DFT results

crystal; space group; theory; calculated minimum vertical gap between the valence and conduction bands [eV]
monoclinic Na2Bi2MnTe5; P2/m; r²SCAN; 0.42
cubic Ta2O3I4; I4132; r²SCAN; 1.94